{"compound": "ZrIrPtZn", "space_group": "I-4m2", "method": "HSE06", "lowest zone-center optical phonon frequency (negative if imaginary) [cm^-1]": 124.1}
{"compound": "Al2GaIn2Sb5", "space_group": "No. 160", "system": "P = 1 GPa", "method": "GAM", "remark": "without LO-TO splitting", "maximum zone-center phonon frequency (no LO-TO splitting) [cm^-1]": 303}